HISS gives a (10-10)-oriented surface of trigonal Cs3ClBr2 [P-3m1, no. 164] (thickness t = 17.4 Å) a VBM depth below vacuum of 5.87 eV.

PBEsol predicts that a (001)-oriented surface of tetragonal LiCl [P4_2/mnm, no. 136] (thickness t = 11.8 Å) has a VBM depth below vacuum of 7.39 eV.

r²SCAN+rVV10+SOC gives a (010)-oriented surface of monoclinic Sc3GaN4 [C2/m, no. 12] (thickness t = 4.7 Å) a VBM depth below vacuum of 3.78 eV.

N12 gives a (001)-oriented surface of tetragonal CdSe [P4_2/mnm, no. 136] (thickness t = 4.3 Å) a VBM depth below vacuum of 5.71 eV. When CdSe (phase not stated) is measured, the ionisation energy is 6.62 eV (photothreshold).

r²SCAN+SOC predicts that a 2D sheet of rhombohedral In2TeS [R3m, no. 160] (3L) (remark: doubtful) has a VBM depth below vacuum of 5.63 eV.

mBEEF gives a (11-20)-oriented surface of trigonal InAlPSb [P3m1, no. 156] (thickness t = 4.2 Å) a VBM depth below vacuum of 5.74 eV.

HSE06@PBE predicts that the (11-20) surface of CdHgZnTe3 [P3m1] (4.5 Å film) has a VBM depth below vacuum of 5.74 eV.

r2SCAN predicts that a (11-20)-oriented surface of rhombohedral BaReF6 [R-3m, no. 166] (thickness t = 3.7 Å) has a VBM depth below vacuum of 5.69 eV.

HSE06 predicts that a (110)-oriented surface of tetragonal Zn2OSe [I-42d, no. 122] (thickness t = 3.6 Å) has a VBM depth below vacuum of 6.93 eV.

SG4 gives the (11-20) surface of BaNiF6 [R-3m] (11.0 Å film) a VBM depth below vacuum of 8.15 eV.

r2SCAN gives the (100) surface of ThCl4 [I41/a] (6.4 Å film) (remark: doubtful: the cells may differ in a second way, such as a distortion that only some of them made, so their differences needn't come from the stated change) a VBM depth below vacuum of 8.56 eV.

r2SCAN gives a (100)-oriented surface of monoclinic In3Ga2As5 [C2, no. 5] (thickness t = 14.0 Å) a VBM depth below vacuum of 4.68 eV.

PBEsol gives a (100)-oriented surface of tetragonal Cs3Ag2Cl3Br2 [I4/mmm, no. 139] (thickness t = 7.7 Å) a VBM depth below vacuum of 5.02 eV.

HSE06 gives the (010) surface of Cd2ZnSeTe2 [Cm] (6.6 Å film) a VBM depth below vacuum of 5.91 eV.

HSE06 gives a (010)-oriented surface of monoclinic Al5P2As2Sb [Cm, no. 8] (thickness t = 6.0 Å) a VBM depth below vacuum of 5.80 eV.

r2SCAN predicts that a (11-20)-oriented surface of trigonal CaAg2Se2 [P-3m1, no. 164] (thickness t = 6.4 Å) has a VBM depth below vacuum of 4.88 eV.

HSE03 predicts that a (100)-oriented surface of monoclinic CaFeO2Cl [C2/m, no. 12] (thickness t = 9.4 Å) (remark: not the ground state; doubtful: this k-mesh is coarse for a metal) has a VBM depth below vacuum of 6.67 eV.

PBEsol+D3(BJ) predicts that a (010)-oriented surface of monoclinic Ga3Al2NP4 [Cm, no. 8] (thickness t = 7.5 Å) has a VBM depth below vacuum of 5.50 eV.

PBEsol predicts that a 2D sheet of rhombohedral HfZrSnSe6 [R3, no. 146] (1-layer slab) has a VBM depth below vacuum of 5.83 eV.

HSE06 gives a (010)-oriented surface of monoclinic In4PAs3 [Cm, no. 8] (thickness t = 4.3 Å) a VBM depth below vacuum of 5.59 eV.

r2SCAN gives a (010)-oriented surface of rhombohedral Hg2Zn3Se4Te [R3m, no. 160] (thickness t = 4.2 Å) a VBM depth below vacuum of 5.76 eV.

HISS gives the (100) surface of KNaMoO2F4 [P4/nmm] (12.0 Å film) (remark: doubtful: the cells may differ in a second way, such as a distortion that only some of them made, so their differences needn't come from the stated change) a VBM depth below vacuum of 8.85 eV.

r²SCAN+rVV10 gives a (010)-oriented surface of orthorhombic K2BC3N3 [Fdd2, no. 43] (thickness t = 13.3 Å) a VBM depth below vacuum of 3.89 eV.

HSE06 predicts that a (100)-oriented surface of tetragonal Pb4SnS5 [I4/m, no. 87] (thickness t = 9.3 Å) (remark: doubtful: the cells may differ in a second way, such as a distortion that only some of them made, so their differences needn't come from the stated change) has a VBM depth below vacuum of 4.82 eV.